{"formula": "Ti4TaRu5", "sg": "P4/mmm", "xc": "DFT (r2SCAN)", "atomic volume [Å3/atom]": 14.7}